| compound | symmetry | case | theory | result |
|---|---|---|---|---|
| Ru₂Ni₃Cu₂(112̄0) surface | R3̄m, rhombohedral | 3.9 Å thin film | MACE-MPA-0 (machine-learned potential) | surface energy 2.12 J/m² |
| Ba4PdZn3 | Pmm2 | - | r²SCAN | density of states within about 0.4 eV of the Fermi level 0.828 states/eV per atom |
| Zr₂TiS₆ | - | neutral Zr vacancy (VZr) in a sheet, cell size N_atoms = 27 | HSE06 | theoretical widest gap near the Fermi level 1.858 eV; theoretical gap between filled and empty levels 1.858 eV |
| Hf₆PdGa₂ | P6̄2m, hexagonal | neutral Ar interstitial (Arᵢ), cell size N_atoms = 27 | PBEsol | density of states within about 0.4 eV of the Fermi level 0.767 states/eV per atom |